Calculated properties

Calculations on the etch step CF4(g) → CF3 (on 3 Mo) + F (on 1 Mo) (CF4 breaking its C-F bond) on clean β-Mo$_{2}$N(001) surface (cell area 1.44 nm²) with r²SCAN+rVV10 (remark: its electronic state is in doubt; r2SCAN+rVV10's magnetism here may be an artefact; the surface is metastable, as it has a lower form) yield a fluorine-carbon distance in the transition-state geometry, for the bond that breaks of 1.82 Å and a lower bound on the imaginary frequency of the transition state of 489 cm-1.